r2SCAN gives ZrSn7O16 (space group P2/m) (temperature: 300) a lattice contribution to the c-axis thermal conductivity at 300 K from Boltzmann transport theory at the r2SCAN level of 27.11 W/m-K.
r²SCAN+rVV10 predicts that MgCdSb4 (space group F222) has a calculated minimum direct band gap of 1.00 eV.